Compound, Space group, Theory, Remark, Result
Al5PBi2Sb2, R3m, GAM, without LO-TO splitting, top optical phonon 399 cm-1
Ca2AuN, R-3m, r2SCAN, doubtful, hole mass (harmonic mean over directions) 2.394 m_e